Simulation summary

- monoclinic Pt₃Ni₅Ge₃Si₅ [Cm, no. 8], Ag dopant on a Ni site (next to 3 Ge, 3 Ni, 1 Pt and 3 Si), sublattice concentration 1/10: HSE06 (remark: doubtful: it includes the strain energy of another functional's geometry) ΔE_sub 2.46 eV
- orthorhombic Pt₂Cu₅Zn [Pbam, no. 55], Ga dopant on a Cu site (site 3 of 3), sublattice concentration 1/20: HSE06 (remark: doubtful: it includes the strain energy of another functional's geometry) ΔE_sub -0.96 eV
- monoclinic SrCa₂YPt [P2/m, no. 10], W dopant on a Sr site, sublattice concentration 1/6: LDA (remark: doubtful: it includes the strain energy of another functional's geometry) ΔE_sub 3.98 eV
- orthorhombic ordered Sn₀.₂₅Si₀.₂₅Ge₀.₅ [Pmc2₁, no. 26], In dopant on a Sn site (site 2 of 2), sublattice concentration 1/8: MACE-MPA-0 (machine-learned potential) ΔE_sub 0.25 eV
- TaNi3 [P63/mmc], Nb substituting for Ta, 1 in 6: PET-OMat-S (machine-learned potential) ΔE_sub 0.30 eV
- rhombohedral Li₂PdTeO₆ [R3, no. 146], Br dopant on a Te site, sublattice concentration 1/4: PET-OMat-S (machine-learned potential) ΔE_sub 6.28 eV
- monoclinic Ti₃B₄ [C2/m, no. 12], Ag dopant on a Ti site (7-fold site), sublattice concentration 1/15: HSE06 ΔE_sub 3.92 eV
- monoclinic Cd₂P₃I [C2/c, no. 15], Te dopant on an I site, sublattice concentration 1/6: r2SCAN+D4 ΔE_sub 1.54 eV
- rhombohedral Pd₃In₂S₂ [R3̄m, no. 166], N dopant on a S site, sublattice concentration 1/8: r²SCAN ΔE_sub 2.48 eV
- ZrIrCo4 [F-43m], Ni substituting for Co, 1 in 16: GGA-PBEsol ΔE_sub -0.07 eV
- monoclinic K₃NaAu₂Sb₂ [Pm, no. 6], Cd dopant on an Au site, sublattice concentration 1/8: HSE06 (remark: doubtful) ΔE_sub 1.02 eV
- tetragonal ordered Zr₀.₇₅Ti₀.₂₅N [I4/mmm, no. 139], C dopant on a N site (next to 1 Ti and 5 Zr), sublattice concentration 1/16: GGA-PBEsol ΔE_sub 1.78 eV
- A7 elemental antimony, Ti on a lattice site, sublattice concentration 1/32: HSE06 ΔE_sub 1.02 eV
- CoPt7 [Fm-3m], Cu substituting for Co, 1 in 4: r²SCAN (remark: doubtful) ΔE_sub -0.07 eV
- famatinite-type Cu₃AsSe₄, Be dopant on a Cu site (site 1 of 2), sublattice concentration 1/12: TM (remark: doubtful: it includes the strain energy of another functional's geometry) ΔE_sub -0.79 eV
- Ti6RhCu [Fmmm], Ni substituting for Cu, 1 in 4: r²SCAN ΔE_sub -0.52 eV
- MgB7 [Imma], Ga substituting for B (site 5 of 5), 1 in 56: GGA-PBEsol (remark: doubtful: it relaxed to a cell whose proportions differ from the given one's by over 8%) ΔE_sub 2.89 eV
- 6R-tantalum(IV) sulfide, Pd dopant on a Ta site (site 1 of 2), sublattice concentration 1/8: r2SCAN+D3(BJ) ΔE_sub 3.22 eV
- tetragonal Mo₆PtNi [P4/mmm, no. 123], Re dopant on a Mo site (next to 8 Mo and 4 Ni), sublattice concentration 1/24: r²SCAN ΔE_sub -0.48 eV
- tetragonal SrAg₆As₂ [P4/mmm, no. 123], Cu dopant on an Ag site (site 1 of 3), sublattice concentration 1/24: HSE06 ΔE_sub 0.32 eV
- tetragonal Hf₂TaIr [P4/mmm, no. 123], Ni dopant on an Ir site, sublattice concentration 1/8: MS-B86bl (remark: doubtful: it includes the strain energy of another functional's geometry) ΔE_sub 0.94 eV
- monoclinic CuFeCoGe₂ [P2/c, no. 13], Ni dopant on a Cu site, sublattice concentration 1/6: r²SCAN ΔE_sub -0.34 eV
- orthorhombic CuC₂N₃ (copper(I) dicyanamide) [Cmcm, no. 63], Al dopant on a C site, sublattice concentration 1/12: rVV10 ΔE_sub 0.13 eV
- W2TiSi2C5 [R3m], Ge substituting for Si (site 2 of 2), 1 in 8: r²SCAN ΔE_sub 1.22 eV
- rhombohedral Mg₅ZnO₆ [R32, no. 155], In dopant on a Zn site, sublattice concentration 1/4: MACE-MPA-0 (machine-learned potential) ΔE_sub 0.80 eV
- monoclinic In₇NP₆ [Cm, no. 8], Sb dopant on a P site (site 3 of 3), sublattice concentration 1/12: HSE06 (remark: doubtful: it includes the strain energy of another functional's geometry) ΔE_sub 0.68 eV
- 1T-platinum(IV) sulfide, Re dopant on a Pt site, sublattice concentration 1/9: PET-OMat-S (machine-learned potential) (remark: doubtful: it includes the strain energy of another functional's geometry) ΔE_sub 1.10 eV
- monoclinic Cd₂Si₂PAs₃ [C2, no. 5], Se dopant on a P site, sublattice concentration 1/4: r²SCAN ΔE_sub 0.77 eV
- phenacite-type zinc orthogermanate, Sb dopant on a Ge site, sublattice concentration 1/6: r²SCAN (remark: doubtful) ΔE_sub 2.86 eV
- tetragonal RhCu₃ [I4/mmm, no. 139], Fe dopant on a Cu site (site 1 of 2), sublattice concentration 1/24: r2SCAN+rVV10 ΔE_sub -0.14 eV
- monoclinic Rb₃KAg₂P₂ [Pm, no. 6], Hg dopant on an Ag site, sublattice concentration 1/8: LDA (remark: doubtful: it includes the strain energy of another functional's geometry) ΔE_sub 0.54 eV
- Mo₂GaC MAX phase [P6₃/mmc, no. 194], Cr dopant on a Ga site, sublattice concentration 1/8: PET-OMat-S (machine-learned potential) ΔE_sub 1.22 eV